{"compound": "Al6Cu3NiCo2", "space_group": "Cm", "system": "palladium on the copper site (Pd_{Cu}) (site 2 of 3), 1 out of 9", "method": "BEEF-vdW", "remark": "doubtful", "total spin moment per cell [μB]": 1.693, "maximum spin magnetic moment on a single atom [μB]": 0.360}